{"formula": "RaSnCl6", "sg": "R-3", "xc": "MVS", "mean electron effective mass [electron masses]": 0.79}
{"formula": "ScGaF6", "sg": "R-3", "xc": "DFT (PBEsol)", "mean electron effective mass [electron masses]": 1.21}
{"formula": "Rb3LuCl6", "sg": "R-3", "xc": "DFT (PBEsol)", "mean electron effective mass [electron masses]": 0.44}
{"formula": "RbB2NbO6", "sg": "R-3", "xc": "r2SCAN meta-GGA", "remark": "doubtful", "mean electron effective mass [electron masses]": 1.06}
{"formula": "BeZn2SeTe2", "sg": "P63mc", "xc": "HSE06 hybrid DFT", "mean electron effective mass [electron masses]": 0.17}
{"formula": "barium yttrium oxide (BaY2O4)", "sg": "Fd-3m", "xc": "BEEF-vdW", "mean electron effective mass [electron masses]": 0.47}
{"formula": "Al5N2P2As", "sg": "Imm2", "xc": "r2SCAN meta-GGA", "mean electron effective mass [electron masses]": 0.40}
{"formula": "Al6WO12", "sg": "R-3", "xc": "HISS", "remark": "doubtful", "mean electron effective mass [electron masses]": 6.13}
{"formula": "KLi2SbSe2S2", "sg": "Fmm2", "xc": "DFT (PBEsol)", "mean electron effective mass [electron masses]": 0.56}
{"formula": "Zn5NiO6", "sg": "C2/m", "xc": "HSE06 hybrid DFT", "mean electron effective mass [electron masses]": 0.24}
{"formula": "SnAs2Se4", "sg": "R-3m", "xc": "r2SCAN meta-GGA", "mean electron effective mass [electron masses]": 0.16}
{"formula": "Cs2Rb6TeSe3", "sg": "Fmm2", "xc": "DFT (PBEsol)", "mean electron effective mass [electron masses]": 0.31}
{"formula": "AgGa4AlTe8", "sg": "P-42m", "xc": "DFT-LDA", "remark": "doubtful: the gap is so narrow that the bands may be inverted", "mean electron effective mass [electron masses]": 0.31}
{"formula": "Cs2BrClF4", "sg": "P2/m", "xc": "r2SCAN meta-GGA", "mean electron effective mass [electron masses]": 3.17}
{"formula": "Mg3ZnSe4", "sg": "Amm2", "xc": "HLE17", "mean electron effective mass [electron masses]": 0.26}
{"formula": "Zn2Hg2SSeTe2", "sg": "Cmm2", "xc": "r2SCAN meta-GGA", "remark": "doubtful: the gap is so narrow that the bands may be inverted", "mean electron effective mass [electron masses]": 0.04}
{"formula": "LaAlSe2", "sg": "Pmn21", "xc": "HISS", "mean electron effective mass [electron masses]": 0.68}
{"formula": "Li2PbGeSe3S", "sg": "Cm", "xc": "r2SCAN meta-GGA", "mean electron effective mass [electron masses]": 0.41}
{"formula": "K3Cd2Cl7", "sg": "I4/mmm", "xc": "r2SCAN meta-GGA", "mean electron effective mass [electron masses]": 0.46}
{"formula": "LiZrRhPb", "sg": "F-43m", "xc": "DFT-LDA", "mean electron effective mass [electron masses]": 2.91}
{"formula": "Lu2InBiO6", "sg": "R3", "xc": "HSE06 hybrid DFT", "mean electron effective mass [electron masses]": 0.83}
{"formula": "Mg2BeZnS4", "sg": "R3m", "xc": "r2SCAN meta-GGA", "mean electron effective mass [electron masses]": 0.30}
{"formula": "Li2Ga2S3Se", "sg": "C2", "xc": "r2SCAN+D3(BJ)-ATM", "mean electron effective mass [electron masses]": 0.35}
{"formula": "SrMg2Sb2O8", "sg": "R-3", "xc": "HSE06 hybrid DFT", "mean electron effective mass [electron masses]": 0.39}
{"formula": "Ca4Al3GaAs4O4", "sg": "P1", "xc": "DFT (PBEsol)", "mean electron effective mass [electron masses]": 0.23}
{"formula": "CaTlSbCl6", "sg": "P312", "xc": "r2SCAN+SOC", "mean electron effective mass [electron masses]": 1.20}
{"formula": "In5P4As", "sg": "I-4m2", "xc": "r2SCAN meta-GGA", "mean electron effective mass [electron masses]": 0.06}
{"formula": "calcium monoaluminate (CaAl2O4)", "sg": "Fd-3m", "xc": "r2SCAN meta-GGA", "mean electron effective mass [electron masses]": 0.38}
{"formula": "Pb5SSe3Te", "sg": "R3m", "xc": "r2SCAN meta-GGA", "remark": "doubtful", "mean electron effective mass [electron masses]": 0.15}
{"formula": "HfHgSe2", "sg": "R-3m", "xc": "r2SCAN meta-GGA", "mean electron effective mass [electron masses]": 0.41}
{"formula": "CdPb3Se3Te", "sg": "R3m", "xc": "HISS", "remark": "doubtful", "mean electron effective mass [electron masses]": 0.26}
{"formula": "CdHgSb4S8", "sg": "C2/m", "xc": "r2SCAN+D3(BJ)", "mean electron effective mass [electron masses]": 0.31}